Calculated properties

With PBEsol+SOC, we obtain for Fe3Ga in Immm a net spin moment of 1.72 μB/atom.
With PBEsol+SOC, we obtain for Y2ZnCo3 in R-3m a net spin moment of 0.24 μB/atom.
With optB88-vdW, we obtain for Ni3FeB2 in Fmm2, No. 42 (remark: not the ground state) a net spin moment of 0.36 μB/atom.
Calculations on WTiS2Te2 in P-6m2, No. 187 (-2% uniaxial deformation along [11-20]) with rVV10 (remark: doubtful: the cells may be in different spin or electronic states, so their differences needn't come from the stated change) yield a net spin moment of 0.01 μB/atom.
With DFT (PBEsol), we obtain for FeGe2 (iron digermanide) in Fmmm, No. 69 a net spin moment of 0.00 μB/atom.
Calculations on Re3TiS6Te2 in P3m1, No. 156 with r²SCAN+D3(BJ) yield a net spin moment of 0.08 μB/atom.
Calculations on Pt2CoMo in Cmcm, No. 63 with HISS yield a net spin moment of 0.85 μB/atom.
With DFT (r2SCAN), we obtain for V2Ba2Se2OF2 in I4/mmm, No. 139 (remark: not the ground state) a net spin moment of 0.67 μB/atom.
With DFT-LDA, we obtain for MnBaGe in P4/nmm, No. 129 (under biaxial strain of -2% in the (100) plane) a net spin moment of 1.05 μB/atom.
Calculations on PdRh2Co in I-4m2, No. 119 with SCAN yield a net spin moment of 0.99 μB/atom.
Calculations on TiAl5 in P6322 with DFT (PBEsol) yield a net spin moment of 0.10 μB/atom.
Calculations on InTiY2N in P4/mmm, No. 123 with r²SCAN+rVV10 yield a net spin moment of 0.36 μB/atom.
With DFT-LDA, we obtain for WV4Mn in F-43m, No. 216 a net spin moment of 0.27 μB/atom.
Calculations on MnTlF6 in R-3, No. 148 with PBEsol+SOC yield a net spin moment of 0.50 μB/atom.
Calculations on tau-MnAl in P4/mmm (-0.5% uniaxial strain along [100]) with r²SCAN+SOC yield a net spin moment of 1.36 μB/atom.
Calculations on full-Heusler Fe2TiGe (at the lattice parameters of TiFe2Si) with SCAN yield a net spin moment of 0.00 μB/atom.
Calculations on spinel V2MgO4 (+3% biaxial strain in (001), no Poisson relaxation) with DFT (r2SCAN) (remark: not the ground state) yield a net spin moment of 0.57 μB/atom.
With r²SCAN+rVV10, we obtain for RhNi2Co3 in P4/mmm a net spin moment of 1.35 μB/atom.
Calculations on NiMoTi2 in Fm-3m, No. 225 (at the lattice parameters of Ti2MoAl) with optB88-vdW+SOC yield a net spin moment of 0.00 μB/atom.
With revTPSS, we obtain for inverse Heusler GaCoFe2 a net spin moment of 1.30 μB/atom. Experimentally, GaCoFe2 (L2_1, Fm-3m) has a saturation moment per atom of 1.27 μB.
Calculations on Sr2MnZnO2Se2 in Cm with DFT (PBEsol) yield a net spin moment of 0.00 μB/atom.
With mBEEF, we obtain for MoLu3O6 in R-3, No. 148 a net spin moment of 0.30 μB/atom.
With DFT (r2SCAN), we obtain for Bi2TmO4Br in P4/mmm, No. 123 (under biaxial strain of +0.75% in the (001) plane) a net spin moment of 0.25 μB/atom.
With hybrid DFT (HSE06), we obtain for Ta2IrCo3 in R-3m a net spin moment of 1.05 μB/atom.